First-principles data

formula, symmetry, system, measured, functional, remark, result
orthorhombic HfSn3O8, Immm, "neutral tin vacancy (site 1 of 2), 24-atom cell", -, DFT (PBEsol), doubtful, total magnetization of the cell 3.999 μ_B
tetragonal BaAgCuSb2, P4/nmm, -, -, HISS, -, computed band-gap energy 0.00 eV
1T-TiSe2, -, -, "a = 3.548, c = 5.988 Å (trigonal C6, 298 K)", rVV10, -, cell parameter a 3.581 angstrom; c 6.061 angstrom
tetragonal Nb3Ni2, I4/mmm, "neutral niobium vacancy (14-fold site), 25-atom cell", -, r2SCAN meta-GGA, -, N(E) within ~0.4 eV of EF 0.919 states/eV per atom
trigonal ZrPtS3Te, P3m1, "neutral sulfur-on-tellurium antisite, 24-atom cell, from the pure elements", -, PET-OMat-S (machine-learned potential), doubtful: it includes the strain energy of another functional's geometry, formation energy -0.42 eV
tetragonal LaRuIrGa2(100) surface, I-4m2, 4.4 Å film, -, r2SCAN meta-GGA, -, work function φ 3.95 eV
GaAl4N5, I-4, "(100) surface, 13.9 Å film", -, HSE06 hybrid DFT, -, computed band-gap energy 1.98 eV
tetragonal IrPdNi2Si2, P4mm, -, -, HSE12, -, N(E) within ~0.4 eV of EF 0.213 states/eV per atom
Y2TeSe, R3m, "Br substituting for Se, 1 in 7", -, HSE06 hybrid DFT, -, substitution energy 2.33 eV
Mn2ReCdGe2, Cccm, -, -, HISS, -, N(E) within ~0.4 eV of EF 0.311 states/eV per atom; near-EF spin polarization -51.33 %; largest atomic spin magnetic moment 4.452 μ_B; Mn3CdGe2–Re3CdGe2 mixing energy (P6/mmm endmembers as reference) -66.36 meV per atom
Cd3ZnS4, P3m1, -, -, DFT (PBEsol), -, computed largest energy gap near the Fermi level 1.145 eV; computed gap between the highest occupied and lowest unoccupied levels 1.145 eV
tetragonal AgCu2SbSe4, I-42m, -, -, DFT-LDA, -, N(E) within ~0.4 eV of EF 0.307 states/eV per atom
La6Ge2AsTe3, P-1, "neutral Te vacancy (site 2 of 2), 36-atom cell, from the pure elements", -, DFT-LDA, doubtful: it includes the strain energy of another functional's geometry, formation energy 4.24 eV
rhombohedral MgHg2ZnS4, R3m, -, -, SevenNet-l3i5 (machine-learned potential), -, bulk modulus B 52 GPa
Co3Ni, R-3m, "(11-20) surface, 7.3 Å film", -, vdW-DF-C09, -, work function φ 4.24 eV
monoclinic Rb2CaSn2Se4(010) surface, C2/m, 6.2 Å film, -, HSE12, doubtful: the cell's symmetry or starting geometry may have kept it from a lower structure, IP 5.08 eV